the CNC(CH₃)NC + O → CNC(CH₂)NC + OH reaction with all species adsorbed on Ru(0001) was studied in RPBE//rev-vdW-DF2 (remark: not checked against measurements), where its reaction energy (each species adsorbed separately) equals 1.36 eV.
Within optB88-vdW//r2SCAN+rVV10, the reaction GaCl3 → GaCl2* + Cl* at a full inhibitor layer of butanethiol (bound by BuSH → C4H9S* + ½ H2; 5.9 per nm²), less one molecule per cell, on clean Mo(110) surface (lateral cell area: 1.54 nm²) (remark: not checked against measurements; other bonds change too; the inhibitors move aside, over an unknown barrier) is found to have a reaction energy (from the separated reactants to the adsorbed products) of -2.93 eV.
Within rev-vdW-DF2, the reaction Si2H6* → SiH3SiH2* + H* on Si-terminated PtSi(011) (axes b < a < c) (remark: not checked against measurements) is found to have a reaction energy (each species adsorbed separately) of -1.40 eV.
Within rev-vdW-DF2 on r2SCAN+rVV10 geometries, the reaction Si-C + HCl → Si-Cl + H-C of one molecule with one Si-C bond in amorphous organosilica (SiCOH) with a quarter of its siloxane linkages replaced by Si-CH₂-Si (represented by Si₃₂C₁₆O₄₈H₃₂) (min. found across such bonds) (remark: the same calculation in r2SCAN+rVV10 missed its lab check on reaction energies; the glass is a bond-switching model) is found to have a reaction energy (from the free gas and the empty glass, negative if favourable) of -1.01 eV.
Within HSE06-D3(BJ)//r2SCAN+rVV10, the reaction Br* + H* → HBr(g) (recombinative desorption) at facing atoms of two dimer rows (Ge-Br and Ge-H) on otherwise H-terminated Si(001)-(2×1) (2.36 nm² slab cell) (remark: not checked against measurements; a state with two lone dangling bonds may have a lower, spin-polarized form) is found to have a reaction energy (to the separated products) of 2.69 eV.
Within rev-vdW-DF2, Mo(NH₂)Br* decomposition to Mo(NH₂)* + Br* over Mo/N-terminated β-Mo₂N(001) (remark: this method puts whole depositions too far uphill; the program warned about an electronic state) is found to have a reaction energy (each species adsorbed separately) of 0.44 eV.
TiH(NH₂)Cl* dissociation into TiHCl* and NH₂* on the N/Ti-terminated TiN(100) surface was studied in optB88-vdW//rev-vdW-DF2 (remark: this method puts whole depositions too far uphill), where its reaction energy (each species adsorbed separately) equals 1.40 eV.
Within optB88-vdW//rev-vdW-DF2, the decomposition of MoCl₂* into MoCl* and Cl* over the Mo/Si-terminated (110) facet of MoSi₂ in its tetragonal phase (remark: this method puts whole depositions too far uphill) is found to have a reaction energy (each species adsorbed separately) of 0.52 eV.